First-principles data

r²SCAN + one-dimensional multiphonon theory with HSE06 coupling run on corundum (Al2O3), silicon–hydrogen complex (Si_{Al}–H_{i}), total spin moment of 1 μB in the +1 charge state and 0 μB in the 0 charge state, with a metastable structure in the +1 charge state (remark: one charge is never the lowest (negative U); other routes probably dominate; such values missed their lab check badly, and real capture can be far faster) finished: direct multiphonon capture cross-section at 300 K (electron capture at charge +1) = 2e-14 cm²